Computed values

Q: What does PBEsol give for cubic AlP (sheared by +2.4% between the [110] and [001] axes)?
A: The average nearest-neighbor distance is 2.358 Å, the shortest P–neighbor distance in the first coordination shell is 2.358 Å and the distance from phosphorus to the furthest atom in its first coordination sphere is 2.379 Å.

Q: What does PBEsol give for CaZn5 in P6/mmm (remark: doubtful)?
A: The average nearest-neighbor distance is 2.656 Å.

Q: What does PBEsol give for LiRbSe in P4/nmm (using the RbLiS cell parameters)?
A: The average nearest-neighbor distance is 2.804 Å and the average Se-site bond length (4 nearest neighbors) is 2.554 Å.

Task: estimate the PBEsol result for MgO (sheared by +3% between the [001] and [110] axes).
Answer: average nearest-neighbor distance 2.108 Å, shortest O–neighbor distance in the first coordination shell 2.108 Å and distance from oxygen to the furthest atom in its first coordination sphere 2.108 Å

Q: What does PBEsol give for ZnSe (biaxially strained by +2% in the (001) plane, cell otherwise fixed)?
A: The average nearest-neighbor distance is 2.470 Å, the shortest Zn–neighbor distance in the first coordination shell is 2.470 Å and the distance from zinc to the furthest atom in its first coordination sphere is 2.470 Å.

Task: estimate the PBEsol result for Zn2BeS2Se in P3m1 (biaxially strained by +3% in the (0001) plane, cell otherwise fixed).
Answer: average nearest-neighbor distance 2.266 Å, shortest Zn–neighbor distance in the first coordination shell 2.332 Å and distance from zinc to the furthest atom in its first coordination sphere 2.451 Å

Q: What does PBEsol give for W2N in I41/amd (using the Ti2N cell parameters)?
A: The average nearest-neighbor distance is 2.055 Å and the average W-site bond length (3 nearest neighbors) is 2.131 Å.

Task: estimate the PBEsol result for NaO4Re in I41/a (remark: doubtful).
Answer: average nearest-neighbor distance 1.868 Å, c-axis length 11.55 Å and average Re-site bond length (4 nearest neighbors) 1.742 Å
As measured, NaO4Re (I41/a) has a = 5.37, c = 11.74 Å (H0_4 type).

Task: estimate the PBEsol result for LiAlTe2 in I-42d (on the lattice of LiGaTe2).
Answer: average nearest-neighbor distance 2.649 Å and average Al-site bond length (4 nearest neighbors) 2.622 Å

Q: What does PBEsol give for Na3As-type Li3P (biaxially strained by +2% in the (11-20) plane, cell otherwise fixed) (remark: doubtful)?
A: The average nearest-neighbor distance is 2.490 Å, the shortest Li–neighbor distance in the first coordination shell is 2.440 Å and the distance from lithium to the furthest atom in its first coordination sphere is 2.801 Å.

Q: What does r2SCAN give for cubic CdF2 (biaxially strained by +2.4% in the (001) plane, cell otherwise fixed)?
A: The average nearest-neighbor distance is 2.377 Å, the shortest F–neighbor distance in the first coordination shell is 2.377 Å and the distance from fluorine to the furthest atom in its first coordination sphere is 2.377 Å.

Task: estimate the PBEsol result for cubic BAs in F-43m (+2.4% biaxial strain in the (001) plane, other dimensions held).
Answer: average nearest-neighbor distance 2.103 Å, shortest B–neighbor distance in the first coordination shell 2.103 Å and distance from boron to the furthest atom in its first coordination sphere 2.103 Å